Simulation summary

| Compound | Symmetry | System | Method | Magnetic moment per atom [μB/atom] |
|---|---|---|---|---|
| ScVI$_6$ | P$\bar{3}$1m | - | DFT (LDA) | 0.25 |
| Mn$_2$PBr | P3m1 | - | rev-vdW-DF2 | 0.04 |
| hexagonal FeSe | P63/mmc | -1.5% biaxial strain in the (0001) plane | DFT (LDA) | 1.02 |
| Co$_2$NiCu$_2$ | R3m | (0001)-plane biaxial strain: -1.5% | revPBE | 0.72 |